Calculated properties

compound & symmetry & case & functional & result \\
\hline
SrCuSF & P4/nmm, no. 129 & (100) slab, d$_{slab}$ = 17.5 Å & r²SCAN & electron affinity (EA) 1.71 eV \\
USAs & P4/nmm & neutral S vacancy, 24-atom cell & PBEsol & avg. 1NN radial relaxation around the defect (+ outward, − inward) 0.015 Å; displacement d$_{max}$ of the most displaced host atom 0.041 Å \\